Q: What does harmonic transition-state theory on optB88-vdW//rev-vdW-DF2 give for the Langmuir–Hinshelwood step Al(CH3)3* + RuOF4* → Al(CH3)3F* + RuOF3* on Ru(0001) (remark: the same calculation in rev-vdW-DF2 missed its lab check on barriers; a bond is so stretched that an adsorbate may be little more than its pieces; a pose with a barely broken bond is lower; only an estimate, as no saddle converged)?
A: The log10 of the reverse rate constant in s⁻¹ at 300 °C, per site at unit coverages is -3.5.

Task: estimate the DFT-r2SCAN result for polar orthorhombic ZrO2 with Ce substituting for 6.25% of the cations (stress-free, Zr30Ce2O64 SQS supercell, one configuration) (remark: not checked against measurements).
Answer: VRH bulk modulus 202 GPa and modulus of rigidity (Hill average) 102 GPa

Task: estimate the RPBE ΔSCF on r²SCAN+rVV10 geometries result for a C atom (in C8H12Pt; bonded to 3 H and Pt) of reacted Pt(MeCp)Me3 (split into C8H12Pt (on Al and Ru), CH3 (on Al and Ru) and H (on Ru)) on bare RuAl(110) surface (adsorbate coverage of 1.00 per nm²) (remark: not checked against measurements; other products may be lower).
Answer: ΔEB(C 1s) relative to C bound to 3 H and Pt in Pt(MeCp)Me3 vapor, vacuum-referenced by adding the adsorbate-free surface's work function -1.28 eV

Q: What does r²SCAN-D4//ωB97X-D3(BJ) give for the unimolecular decomposition of WH6(g) to WH5(g) and H(g) (remark: not checked against measurements)?
A: The 0 K bond dissociation energy is 2.72 eV.

Task: estimate the r²SCAN+rVV10 result for wurtzite Al0.67Sc0.33N with 16.7% Ga on the cation sublattice ((0001) growth plane, +3% biaxial strain, disorder represented by a single quasi-random Al24Sc16Ga8N48 supercell) (remark: not checked against measurements).
Answer: a 3.368 Å and cell parameter c 4.846 Å

Q: What does r²SCAN+rVV10 give for a substrate-free HfO2 film with a thickness of 3 cation layers, cut parallel to the (101) plane of the polar Pca21 crystal (bulk polarization along c, pristine surfaces, named by the polarization of the unrelaxed slab) (remark: this method missed its lab check; the film left that phase as it relaxed, and what it became depends on the search)?
A: The cation layer 1–2 spacing change vs. bulk (layer 1 at the positive polar face) is -9.0 % and the cation layer 2–3 spacing change vs. bulk (layer 1 at the positive polar face) is -9.0 %.

Task: estimate the r²SCAN+rVV10 result for the reaction Si-Si + H2 → Si-H + H-Si of one molecule with one Si-Si bond in a-Si:H with C_H = 10 at.% (simulation cell: H12Si108) (cleaving one typical 2.44 Å bond, attacked Si 4-fold and leaving Si 4-fold coordinated by Si, angles to the bond at the leaving atom 99°, 107° and 132°) (remark: this method missed its lab check on reaction energies; a learned potential made the glass; some cells of the glass have a lower form).
Answer: ΔrE relative to the infinitely separated molecule and glass, negative if exoergic 0.73 eV

Task: estimate the HSE06 on r²SCAN geometries result for an O atom (bonded to 2 In, 1 Ga and 1 Zn at 1.97 to 2.26 Å) in amorphous phase of InGaZnO4 (3 K/ps quench) (quenched, defect-free, sample ID 1) (remark: such values missed their lab check; a learned potential made the glass).
Answer: ¹⁷O NMR quadrupolar coupling parameter C_Q 1.71 MHz

Q: What does transition-state theory on r²SCAN+rVV10 give for the etch step (*Si)2SiF2 + HF(g) + HF(g) → (*Si)SiF3 + *SiH + HF(g) (HF breaking the Si-Si back bond, with a second HF as the proton's relay; once the site has reacted with 1 HF) on Si(100) 2×1 with both atoms of every dimer bearing one H (in-plane supercell area: 1.18 nm2) (remark: this method missed its lab check on barriers; other bonds change too)?
A: The log10 of the rate coefficient in s⁻¹ for crossing the activation barrier from the adsorbed state, 25 °C is -11.5, the log10 of the rate coefficient in s⁻¹ for crossing the activation barrier from the adsorbed state, 250 °C is -1.9 and the log10 of the rate coefficient in s⁻¹ for crossing the activation barrier from the adsorbed state, 600 °C is 3.2.

Task: estimate the DFT-r2SCAN result for Si-terminated fluorite NiSi2(111) under a graphene monolayer (cut with its top layer 0.78 Å above the next (Ni) layer, 151 Å² surface cell) (remark: not checked against measurements).
Answer: fraction of reflected electrons with conserved in-plane wavevector 1 and interband share of electron reflection 0.23

Task: estimate the ωB97M-V//ωB97X-D3(BJ) result for the gas-phase dissociative electron attachment e⁻ + SnMe2I2 → SnMeI2 + CH3⁻ (remark: not checked against measurements).
Answer: thermochemical threshold at 0 K 2.75 eV

Task: estimate the ωB97X-D3(BJ) result for gaseous Co(CO)4 (name: tetracarbonylcobalt).
Answer: stockholder (Hirshfeld) charge on Co -0.02 e, Hirshfeld q_min(CO ligand) 0.00 e, highest sum of the C and O Hirshfeld charges within one carbonyl ligand 0.02 e, unpaired spin population on cobalt from Hirshfeld analysis 0.98, min. Hirshfeld spin pop., single carbonyl ligand 0.00 and highest Hirshfeld spin population on one carbonyl ligand 0.01

Q: What does optB88-vdW//r²SCAN+rVV10 give for the reaction MoOCl4 → MoOCl3* + Cl* (with one of the surface's O pulled off it and onto the Mo) on amorphous Ta2O5 with 4.7 OH/nm² (1.27 nm² periodic slab model) (remark: not checked against measurements; one patch of a glass that a learned potential made; other bonds change too; the slab has a lower form)?
A: The energy change of reaction from isolated reactants to adsorbed products is -1.80 eV.

Q: What does ωB97M-V//r²SCAN+rVV10 give for the reaction BH3(g) + H* → BH2* + H2(g) (exchange with a surface group; the two bonds swap partners) at a surface Ge atom on H-covered Ge(001)-2×1 (2.56 nm² cell) (remark: not checked against measurements)?
A: The reaction energy from separated reactants to separated products is 0.00 eV.

Q: What does CCSD(T)//PBE0-D3(BJ) give for the gas-phase reaction SiH3(NSi2H6) + H2O → SiH2(NSi2H6)(OH) + H2 (NSi2H6: disilylamido)?
A: The reaction enthalpy at 298 K is -95.8 kJ mol⁻¹.

Q: What does transition-state theory on r²SCAN+rVV10 give for the reaction N-H* + Ru(tmm)(CO)3 → N-Ru(CO)3(tmm·H)* (Ru(tmm)(CO)3 = tricarbonyl(trimethylenemethane)ruthenium) at a full inhibitor layer of butylamine (bound by BuNH2 → C4H11N*; 1.7 per nm²), less one molecule per cell, on amorphous Si3N4 with surface densities of 4.3 NH2 and 4.3 NH per nm² (A = 1.16 nm², P = 10 Pa) (remark: not checked against measurements; a lower path may exist; from a constrained structure, not a true saddle; its edge-sharing tetrahedra may be unusually reactive; one patch of a glass that a learned potential made; the product can fall back, so it assumes a further step that takes 1 s; the slab has a lower form; the true top may be higher; with estimated vibrations)?
A: The log10 of the net rate per site in s⁻¹ at 150 °C, ignoring competing reactions is -12.5, the log10 of the net rate per site in s⁻¹ at 250 °C, ignoring competing reactions is -12.7 and the log10 of the net rate per site in s⁻¹ at 350 °C, ignoring competing reactions is -12.8.

Q: What does DFT-r2SCAN give for a W atom (bonded to 2 O at 2.08 to 2.22 Å and 8 W at 2.67 to 3.26 Å; in the electrode's outer plane) in a stack of monoclinic HfO2(010) between W(110) electrodes (remark: one small model of the interface)?
A: The ground-state Bader charge of W is 0.45 e.

Task: estimate the DFT (LDA) result for monoclinic (P21/c) ZrO2 with La on 6.25% of the cation sites and compensating vacancies on 1.56% of the O sites (clamped to the polar phase's (111) plane at +1% biaxial strain, in its own lowest orientation, one quasi-random Zr30La2O63 cell) (remark: not checked against measurements).
Answer: smallest of the three pseudocubic lattice parameters 4.941 Å, median of the three pseudocubic lattice parameters 5.077 Å and length of the longest pseudocubic cell edge 5.296 Å

Task: estimate the HSE06 on r²SCAN geometries result for an O atom (bonded to 3 Ga; 2.79 Å from the defect) at an O vacancy holding one H (charge +1; as H on metal; the missing O was bonded to 1 In and 2 Ga; nearest metals Ga at 1.8 Å, In at 2.1 Å, Ga at 2.8 Å, Ga at 3.2 Å and Ga at 3.2 Å) in a-InGaZnO (In:Ga:Zn = 1:3:2) (remark: such values missed their lab check; a learned potential made the glass).
Answer: ¹⁷O NMR quadrupolar coupling parameter C_Q 5.36 MHz

Task: estimate the ωB97M-V//r²SCAN+rVV10 result for the reaction Ge2H6(g) → GeH3* + GeH3* (dissociative adsorption; GeH3 goes to the Si atom and GeH3 to the Ge atom) at the two atoms of one dimer (bare Si and bare Ge) on otherwise hydrogen-terminated Si(001) 2x1 surface (2.36 nm² simulation cell) (remark: not checked against measurements).
Answer: adsorption energy before reaction (negative if bound) -0.64 eV and reaction energy ΔE, separated reactants → product, at the most favorable site found -2.57 eV

Q: What does scalar-relativistic r²SCAN give for an isolated neutral Ti–Os atom pair (most stable electronic state found)?
A: The energy of the highest occupied orbital at an internuclear distance of 0.3 Å is -4.16 eV, the energy of the highest occupied orbital at an internuclear distance of 0.35 Å is -4.19 eV, the energy of the highest occupied orbital at an internuclear distance of 0.4 Å is -5.15 eV, the energy of the highest occupied orbital at an internuclear distance of 0.45 Å is -2.58 eV, the energy of the highest occupied orbital at an internuclear distance of 0.5 Å is -2.91 eV and the energy of the highest occupied orbital at an internuclear distance of 0.6 Å is -2.86 eV.

Q: What does RPBE//rev-vdW-DF2 give for MoCl* + H* → Mo* + HCl* on an Si-terminated Mo5Si3(110) slab (remark: the saddle is mainly another motion than the bond's breaking)?
A: The transition-state energy relative to the separately adsorbed reactants is 2.39 eV.

Task: estimate the r²SCAN+rVV10 result for the reaction O-Zr(C5H5)(NMe2)2* + H → O-Zr(C5H5)(NMe2)* + HNMe2 (ligand's removal by a hydrogen atom; following O-H* + ZrCp(NMe2)3 → O-Zr(C5H5)(NMe2)2* + HNMe2; the grafted Zr is bonded to one O of the surface) on α-cristobalite SiO2(101) with 4.9 single silanols per nm² (1.63 nm² cell) (remark: not checked against measurements; the surface has already gained unpaired spins).
Answer: adsorption energy before reaction (negative if bound) -0.60 eV

Task: estimate the HSE06 ΔSCF on r²SCAN geometries result for a missing N atom (v_N) in zinc-blende BN (charge +3, atom: B with 3 N at 1.46 Å, 1.9 Å from the defect) (remark: such values missed their lab check, which had only other elements).
Answer: B 1s core-level shift (CLS) referenced to the ideal bulk crystal 2.58 eV

Q: What does one-shot HSE06 on r²SCAN+rVV10 orbitals and geometries give for a free-standing (-111) slab of monoclinic (P21/c) HfO2 with 6 cation layers (bare, doped with 1 Si for Hf per 44 Å² cell, dopants in the second cation layer) (remark: not checked against measurements; the k-mesh can miss a band edge)?
A: The ionisation potential of the dopant-side surface is 7.51 eV, the ionization potential on the side away from the dopants is 7.60 eV, the electron affinity χ on the dopant side is 2.04 eV, the EA (far face) is 2.14 eV and the calculated band gap (counting any surface states) is 5.47 eV.

Task: estimate the optB88-vdW//r²SCAN+rVV10 result for an inhibitor layer of octylphosphonic acid (bound by OctPO3H2 → PC8H18O3* + ½ H2) on clean Mo(110) (1.54 nm² periodic slab model) (remark: r2SCAN+rVV10 missed its lab check on layers' densities and losses; its electronic state is in doubt).
Answer: mean reaction energy of the molecules added between 5.9 and 6.5 per nm² 6.99 eV

Q: What does PBEsol (partly with r²SCAN force constants) + T-matrix and Boltzmann transport give for Zn in an interstitial position (Zn_i) in c-AsB (q = +2, defect density 1×10²⁰ cm⁻³, without phonon-carrier scattering) (remark: the same calculation in r2SCAN missed its lab check on dopants that give free carriers)?
A: The κ_lat at room temperature with boundary scattering (L = 20 nm) is 16.3 W m-1 K-1, the κ_lat at room temperature with boundary scattering (L = 100 nm) is 37.5 W m-1 K-1 and the κ_lat at room temperature with boundary scattering (L = 1000 nm) is 68.7 W m-1 K-1.

Q: What does r²SCAN on PBEsol geometries give for antisite disorder in NiSi2 (Fm-3m) (long-range order parameter 0.74, where 1 is ordered and 0 random)?
A: The estimated relative weight of Ni states in the Fermi-level PDOS is 67 % and the estimated relative weight of Si states in the Fermi-level PDOS is 33 %.

Q: What does CCSD(T) with measured sublimation enthalpies and rev-vdW-DF2's formation energy of the solid give for the reaction 1/2 [RhCl(CO)2]2(g) + 4 SiH2Cl2(g) → RhSi(s) + 3 SiHCl3(g) + 2 CO(g) + 5/2 H2(g)?
A: The ΔH(298 K) of reaction is -1.91 eV.

Task: estimate the DFT-PBEsol result for a Sb substitutional (Sb_C) in diamond (C) (uncharged, spin magnetic moment 1 μB) (remark: rough, as its electronic state depends on the k-points; the force constants are rough; sensitive to a small gap between the defect's levels).
Answer: smallest eigenvalue of the on-site force-constant matrix of Sb 47.9 eV/Å², on-site IFC of Sb (intermediate axis) 58.3 eV/Å² and Sb self-force constant along the stiffest principal axis 58.3 eV/Å²

Q: What does CCSD(T)//ωB97X-D3(BJ) give for the gas-phase dissociative electron attachment e⁻ + InCl2(OMe) → InCl(OMe) + Cl⁻ (remark: not checked against measurements)?
A: The thermochemical threshold at 0 K is 0.20 eV.

Q: What does RPBE//rev-vdW-DF2 give for the bond scission of adsorbed CH2CH(CH2)O that gives CH2CH(CH)O* and H* on iridium (211) (remark: not checked against measurements)?
A: The energy change of the surface reaction, each species adsorbed on its own is 0.09 eV.